DFT results

With RPBE ΔSCF on r2SCAN+rVV10 geometries, we obtain for a surface Ru atom (bonded to 6 Al and 4 Ru, and to S of the adsorbate; 0.1 Å above the adsorbate-free surface's top heavy atom; one of 2 alike) beside intact adsorbed BuSH on bare RuAl(110) (coverage 1.00 per nm²) (remark: its lab check passed, but had no case like this; its calibration, in a metal, may not carry over; at best metastable, as a reacted form is lower) a binding energy of the Ru 3d5/2 photoemission line (zero at the Fermi level, calibrated using one measured line) of 278.91 eV.

Calculations on a surface Ru atom (bonded to 9 Ru, and to O of the adsorbate; level with the adsorbate-free surface's top heavy atom; one of 2 alike) beside reacted Cr(CO)6 (split into C4CrO4 (on Ru) and 2 × CO (on Ru)) on bare Ru(0001) slab (surface concentration Γ = 0.99 nm⁻²) with PBEsol ΔSCF on r2SCAN+rVV10 geometries (remark: its lab check passed, but had no case like this; other products may be lower) yield a binding energy of the Ru 3d5/2 photoemission line (zero at the Fermi level, calibrated using one measured line) of 279.81 eV and a Ru 3d5/2 binding energy shift relative to the substrate peak of -0.18 eV.